DFT results

Compound & System & Theory & Remark & Common logarithm of the net per-site reaction rate in s⁻¹ at 150 °C, competition from other reactions ignored & Common logarithm of the net per-site reaction rate in s⁻¹ at 250 °C, competition from other reactions ignored & Common logarithm of the net per-site reaction rate in s⁻¹ at 350 °C, competition from other reactions ignored \\
\hline
clean (100)-oriented TiN surface & reaction RuO4 → RuO3* + O* at a full inhibitor layer of benzenethiol (bound by PhSH → C6H5S* + ½ H2; 2.8 per nm²), less one molecule per cell,, 1.78 nm² surface unit cell, gas-phase pressure of 10 Pa & transition-state theory on optB88-vdW//r2SCAN+rVV10 & not checked against measurements; from a constrained structure, not a true saddle; other bonds change too; the inhibitors move aside, over an unknown barrier; with estimated vibrations & 4.3 & 4.3 & 4.2 \\